Simulation summary

With vdW-DF2, we obtain for intermetallic Sc₃CoIn₂(110) in P4/mmm (9.0 Å thick) (remark: doubtful: it includes the strain energy of another functional's geometry) a surface energy of 0.99 J/m².
Calculations on ordered Hf₀.₅Ti₀.₅N(11-20) in P6₃/mmc (4.6 Å thick) with GGA-PBEsol yield a work function of 3.32 eV.